crystal	space group	system	method	orientationally averaged effective hole mass (harmonic average) [mₑ]	median optical excitation energy [eV]
GaBr₂	C2/m, No. 12	at 3 GPa	LAK	0.835	7.516